{"compound": "AlN(10-10), with one OH on each top Al and one H on each top N", "system": "band of the torsion of CH3 bonded to N (mixed with the skeletal bend at Hf bonded to three N and two O; 3 modes per cell) at the reacting site after the step O-H* + Hf(NMe2)4 → O-Hf(NMe2)3* + HNMe2, 0.9 nm² cell", "method": "r²SCAN+rVV10", "remark": "noisy force constants; the product may have lower forms; less sure, as it couples to atoms that were held", "assigned motion's contribution to the vibrational band [%]": 43}
{"compound": "monoclinic HfO2", "space_group": "P21/c", "system": "Ba on Hf's site next to interstitial H, charge 0, spin 1/2, about C1 symmetry, nucleus: Hf with 7 O at 1.98 to 2.35 Å, 2.28 Å from the atom with the most spin", "method": "DD-PBE0 on HSE06 geometries", "remark": "this charge is never the stable one", "integrated spin magnetization in the atom's Voronoi volume [electrons]": -0.012}
{"compound": "C2H6* dissociation to 2 CH3* on the Al termination of NiAl(100)", "method": "rev-vdW-DF2", "length of the breaking C-C bond at the TS [Å]": 2.29, "abs(ν_imag) at the TS, rigid slab [cm-1]": 644, "transition-state net Bader charge of the adsorbate [e]": -0.43, "ZPE correction to Ea,fwd [eV]": -0.16}
{"compound": "amorphous gallium-zinc oxide (1:5 Ga:Zn)", "system": "Zn atom (bonded to 4 O; 3.26 Å from the defect) at an O vacancy (charge 0; the missing O was bonded to 4 Zn; nearest metals Zn at 1.6 Å, Zn at 1.7 Å, Zn at 1.7 Å, Zn at 2.0 Å and Zn at 3.1 Å)", "method": "HSE06 on r²SCAN geometries", "remark": "such values missed their lab check; a learned potential made the glass", "QCC C_Q for Zn-67 [MHz]": 28.8}
{"compound": "amorphous gallium-zinc oxide (5:1 Ga:Zn)", "system": "O atom (bonded to 3 Ga; 2.87 Å from the defect) at an O vacancy (charge 0; the missing O was bonded to 3 Ga; nearest metals Ga at 1.5 Å, Ga at 1.6 Å, Ga at 2.2 Å, Ga at 3.1 Å and Zn at 3.5 Å)", "method": "r²SCAN", "remark": "not checked against measurements; a learned potential made the glass; with the core hole its sign may differ", "O 1s binding energy shift in the initial-state approximation, relative to the O mean in the pristine film [eV]": 0.58, "initial-state O 1s core-level binding energy shift relative to the same atom in the defect-free structure [eV]": 0.36}
{"compound": "threefold-coordinated As with a dangling bond (bonded to one Al, one Ga and one In) near the interface of Al2O3 on As-terminated (001) In0.5Ga0.5As", "system": "1.0 Å into the In0.5Ga0.5As from interface 2, the lower As-terminated (001) face of In0.5Ga0.5As against Al2O3, total charge -1, reaction: As-H + H in a bond of the channel → bare As + H2", "method": "r²SCAN", "remark": "one path at one site in one model; the bonds that change differ from those named; an end point may not be fully relaxed; the products have a lower arrangement; not checked against measurements", "reverse activation energy [eV]": 0.50, "EFS − EIS [eV]": 0.40}
{"compound": "bare (110) face of GaAs", "system": "N atom (bonded to 2 C and Ta, and to Ga of the surface) of intact adsorbed Ta(NMe2)5, coverage 0.74 per nm²", "method": "HSE06 ΔSCF on r²SCAN+rVV10 geometries", "remark": "not checked against measurements", "nitrogen 1s core-level binding-energy shift relative to N bonded to 2 C and Ta in gaseous Ta[N(CH3)2]5, mean of 5 atoms of this kind [eV]": 0.25}
{"compound": "amorphous InGaZnO_x (In/Ga/Zn molar ratio 4/1/1)", "system": "Ga atom (bonded to 4 O; 3.67 Å from the defect) at interstitial H (charge -1; as a hydroxyl; nearest metals In at 2.5 Å, In at 2.5 Å, Zn at 2.5 Å, In at 2.8 Å and In at 3.0 Å)", "method": "r²SCAN", "remark": "such values missed their lab check; a learned potential made the glass; metals trap two of the electrons, and in HSE06 such forms are almost never as stable as charge +1; includes a lasting rearrangement of the glass", "⁷¹Ga C_Q [MHz]": 20.9, "quadrupole asymmetry parameter η": 0.64}
{"compound": "short-circuited stack of SrO-terminated SrRuO3(001) bottom electrode, tetragonal P4mm PbTiO3 (001) film and Au(001) top electrode", "system": "17 cation planes thick, ending in TiO2, cubic perovskite SrRuO3 and fcc Au strained to fit the film, abrupt single-domain model, polarized away from the top interface", "method": "r²SCAN+rVV10", "remark": "not checked against measurements; the top electrode is strained by up to 5.7%; sensitive to the k-mesh; carriers spilled into the film in r2SCAN+rVV10, so barriers and fields reflect a pinned band edge, not the interface", "out-of-plane internal field E_int in the film (positive if parallel to the polarization) [MV/cm]": -3.9}
{"compound": "B–O bond cleavage in B(OH)2-OSi(OH)3 (a borosilicate glass cluster model) by H3PO4 in aqueous solution", "system": "1 further explicit water, etchant at 1 mol/L, associative path", "method": "LC-ωPBE-D3(BJ)/SMD//B3LYP-D4", "remark": "this method missed its lab check", "activation free energy at 25 °C (largest rise from the reactants or any earlier minimum) [kJ mol⁻¹]": 45.4, "lg(k/s⁻¹) per bond from Eyring theory at 25 °C and c(etchant) = 1 mol/L": 4.8}
{"compound": "*Si2H6 → *SiH3SiH2 + *H on Mo(110) predosed with fluorine to 7.1 atoms nm⁻²", "system": "1.12 nm² cell", "method": "rev-vdW-DF2", "remark": "this method missed its lab check on clean surfaces' barriers; the layer rearranges into a higher form than its reference, and a lower one may exist", "saddle-point energy with respect to the gaseous reactant [eV]": -3.39}
{"compound": "pristine (0001) surface of hexagonal La2O3", "system": "ordered monolayer of the alcohol C8H18O (R-OH → RO* + H*, R = octyl, H* on a surface anion), 2.99 molecules per nm², 2 per cell", "method": "optB88-vdW on rev-vdW-DF2 geometries", "remark": "not checked against measurements; includes a rearrangement of the surface", "energy of reaction per attached molecule starting from the unfunctionalised substrate and the gas (negative if downhill) [eV]": -2.00}
{"compound": "reaction Ru(C2H5)Cp(CO)2* → Ru(cyclo[CCHCHCHCH])(C2H5)(CO)2* + H* on Ru(10-15)", "method": "harmonic transition-state theory on rev-vdW-DF2", "remark": "this method missed its lab check on barriers; an adsorbate's ring lies on the surface, and has nearly left its metal", "log10 of the reverse rate coefficient in s⁻¹ per surface site at 300 °C, for unit coverages of the reacting species": -5.5}
{"compound": "(0001) face of wurtzite-structure ZnO after hydroxylation, carrying 5.6 OH bridges per nm²", "system": "surface Zn atom (bonded to 3 O, and to O of the adsorbate; 1.3 Å below the adsorbate-free surface's top heavy atom) beside the adsorbed product of the step O-ZnEt* + H2O2 → O-Zn(OEt)* + H2O (earlier: ZnEt2 binds at O-H and loses Et as C2H6), coverage 0.92 per nm²", "method": "r²SCAN on r²SCAN+rVV10 geometries", "remark": "the slab has an unscreened polarization field; the product may have lower forms", "Bader charge on Zn in the ground state [e]": 1.28, "QTAIM charge of Zn in the presence of the core hole, including the hole's charge [e]": 1.86}
{"compound": "hydroxylated α-Al2O3 (0001) with a bridging OH density of 15.3 nm⁻²", "system": "reaction O-H* + InCp → O-In* + CpH (first ligand exchange), 1.37 nm² cell", "method": "transition-state theory on r²SCAN+rVV10", "remark": "this method missed its lab check on barriers", "base-10 logarithm of the forward reaction rate constant (s⁻¹) from the adsorbed complex at 300 °C": 3.0, "base-10 logarithm of the forward reaction rate constant (s⁻¹) from the adsorbed complex at 400 °C": 4.5}
{"compound": "gaseous Ru(SiH2Cl)Cl3", "method": "ωB97X-D3(BJ)", "total dipole moment [D]": 0.51}